DFT results

According to PET-MAD-S 1.6 (machine-learned potential), hexagonal AuTa4C2As (space group P-6m2, No. 187) ((0001) biaxial strain, ε = +1.6%) has a volume per atom of 15 Å^3/atom.